Simulation summary

compound; case; functional; remark; lower limit of [log10 R_uptake(H-terminated SiGe) − log10 R_uptake(HfO₂)] at 250 °C; lower limit of [log10 R_uptake(H-terminated SiGe) − log10 R_uptake(HfO₂)] at 400 °C; lower limit of [log10 R_uptake(H-terminated SiGe) − log10 R_uptake(HfO₂)] at 550 °C; upper limit of log10 uptake-rate selectivity for H-terminated SiGe over HfO₂ at 250 °C; upper limit of log10 uptake-rate selectivity for H-terminated SiGe over HfO₂ at 400 °C; upper limit of log10 uptake-rate selectivity for H-terminated SiGe over HfO₂ at 550 °C
Si₀.₅Ge₀.₅(100)-(2×1) bearing one H on each dimer atom, paired against amorphous HfO₂ with an OH coverage of 6.7 nm⁻²; initial uptake of MoO2Cl2 with no inhibitor, p_precursor = 10 Pa; transition-state theory on optB88-vdW//r2SCAN+rVV10 (no better than guessing on published processes); "r2SCAN+rVV10 missed its lab check on sticking probabilities; first steps on ideal surfaces, not a film's selectivity; one patch of a glass that a learned potential made; the limits are for a further step that takes 1 s or no time; this approach missed its lab check on selectivity"; -8.6; -8.5; -7.5; -6.2; -5.8; -5.4